First-principles data

When Sr on Hf's site next to a vacancy of O in monoclinic HfO2 (P21/c) (charge -1, spin 1/2, on the O site with 3 Hf at a mean 2.08 Å, about C1 symmetry, nucleus: O with 4 Hf at 2.17 to 2.28 Å, 2.18 Å from the atom with the most spin) is calculated with PBEsol on HSE06 geometries, the ¹⁷O isotropic hyperfine coupling constant is -19.9 MHz, the anisotropic ¹⁷O hyperfine coupling constant b (A∥ = a + 2b) is -5.15 MHz, the ¹⁷O CQ is 0.66 MHz and the local spin population from Voronoi analysis is 0.084 electrons.
We ran HSE06 on the Ti-Y pair (Ti_Zr–Y_Zr) in m-zirconia (charge 0, spin 1/2, about C1 symmetry, nucleus: O with 3 Zr at 2.05 to 2.17 Å, 2.7 Å from the atom with the most spin) (remark: a lower, rearranged state exists) and found that its ¹⁷O isotropic hyperfine coupling constant is -5.16 MHz, its anisotropic ¹⁷O hyperfine coupling constant b (A∥ = a + 2b) is -6.30 MHz, its ¹⁷O CQ is -0.53 MHz, its EFG asymmetry parameter η is 0.47, its local spin population from Voronoi analysis is 0.035 electrons and its PAW-sphere s spin population of the atom is 0.001 electrons.
When the Si-Zr pair (Si_Al–Zr_Al) in corundum (alumina) (charge -1, spin 1/2, about C1 symmetry, nucleus: O with 4 Al at 1.88 to 1.97 Å, 3.42 Å from the atom with the most spin) is calculated with DD-PBE0 on HSE06 geometries (remark: this charge is never the stable one), the ¹⁷O isotropic hyperfine coupling constant is -16.3 MHz, the anisotropic ¹⁷O hyperfine coupling constant b (A∥ = a + 2b) is -1.44 MHz, the ¹⁷O CQ is 2.31 MHz and the local spin population from Voronoi analysis is 0.021 electrons.
When the Si-H pair (Si_Hf–H_i) in HZO (HfZrO4) (Pc, #7) (polar orthorhombic phase, Hf and Zr in alternate (001) planes, charge 0, spin 1/2, about C1 symmetry, nucleus: O with 1 H at 1.00 Å, 2 Zr at 2.17 to 2.29 Å and 1 Hf at 2.22 Å, 2.81 Å from the atom with the most spin) is calculated with r2SCAN on HSE06 geometries (remark: this charge is never the stable one; in a test radical the isotropic part was over 25% off the all-electron value), the ¹⁷O isotropic hyperfine coupling constant is -67.6 MHz and the anisotropic ¹⁷O hyperfine coupling constant b (A∥ = a + 2b) is -15.4 MHz.
When S on O's site next to a vacancy of Ga in beta-Ga2O3 (C2/m) (charge 0, spin 1/2, on the Ga site with 4 O at a mean 1.84 Å and the O site with 3 Ga at a mean 1.87 Å, about C1 symmetry, nucleus: O with 1 S at 1.60 Å and 1 Ga at 2.02 Å, 1.6 Å from the atom with the most spin) is calculated with r2SCAN on HSE06 geometries (remark: a lower, rearranged state exists; in a test radical the isotropic part was over 25% off the all-electron value), the ¹⁷O isotropic hyperfine coupling constant is -27.7 MHz and the anisotropic ¹⁷O hyperfine coupling constant b (A∥ = a + 2b) is -20.5 MHz.